{"compound": "aluminum nitride (AlN)", "system": "interstitial Ag (Ag_i)", "method": "r2SCAN meta-GGA", "remark": "the spin is unsure; a lower state may be missing; this charge state isn't settled", "local magnetic moment on the Ag atom in charge state +2, within its PAW sphere [μ_B]": 0.14}